1. BN in No. 42, (010)-oriented surface: r2SCAN+rVV10 ionization potential 5.90 eV
2. KNa2CuO2 in I4mm, (100) surface: r2SCAN+rVV10 ionization potential 2.91 eV
3. 1T-SnS2, (0001)-oriented surface: r2SCAN+rVV10 ionization potential 7.08 eV [observed: SnS2 (P-3m1): ionisation energy = 6.44 eV (single crystal, 300 K, slight surface contamination, possible band bending, XPS)]
4. LaOI in No. 129, (001)-oriented surface: r2SCAN+D4 ionization potential 6.82 eV
5. cubic K2SnCl6 in Fm-3m, (111) surface: r2SCAN+rVV10 ionization potential 7.29 eV
6. NaCoS2 in P-3m1, (10-12) surface, no spin: r2SCAN+rVV10 ionization potential 4.57 eV
7. PdInCl7 in No. 21, (001)-oriented surface: r2SCAN+rVV10 ionization potential 8.02 eV
8. Zr3N3Br2Cl in No. 12, (001)-oriented surface: r2SCAN+rVV10 ionization potential 6.61 eV
9. Ba2SbH in No. 129, (001)-oriented surface: r2SCAN+rVV10 ionization potential 2.57 eV
10. Mg2I3 in No. 162, (21-30)-oriented surface: r2SCAN+rVV10 ionization potential 4.11 eV
11. TiOBr2 in No. 5, (001)-oriented surface: r2SCAN+rVV10 ionization potential 7.00 eV
12. AgBiCl6 in No. 5, (001)-oriented surface: vdW-DF3-opt2 ionization potential 7.59 eV
13. BaCaSbH in No. 129, (001)-oriented surface: r2SCAN+rVV10 ionization potential 2.57 eV
14. MgAl2O4 in No. 166, (0001)-oriented surface: DFT-r2SCAN ionization potential 5.65 eV
15. alpha-Dy2S3, (100)-oriented surface: DFT-r2SCAN (remark: 4f levels left out) ionization potential 6.45 eV
16. BaHo2PdO5 in No. 127, (101)-oriented surface: DFT-r2SCAN (remark: 4f levels left out) ionization potential 4.28 eV
17. LaAgTiO4 in No. 129, (001)-oriented surface: DFT-r2SCAN ionization potential 5.56 eV
18. KCuO in No. 139, (110)-oriented surface: r2SCAN+rVV10 ionization potential 2.77 eV
19. La3CuSiS7 in No. 173, (10-10)-oriented surface: DFT-r2SCAN ionization potential 5.57 eV
20. LaAlF6 in No. 12, (20-1)-oriented surface: r2SCAN+rVV10 ionization potential 9.48 eV
21. RaBe2O3 in No. 146, (0001)-oriented surface: r2SCAN+rVV10 ionization potential 2.78 eV
22. Cu2HfBr6 in No. 12, (010)-oriented surface: rev-vdW-DF2 ionization potential 6.21 eV
23. CsTlF2 in P21/c, (100) surface: r2SCAN+rVV10 ionization potential 5.79 eV
24. Cs2Zn5O6 in P-4m2, (001) surface: r2SCAN+rVV10 ionization potential 4.00 eV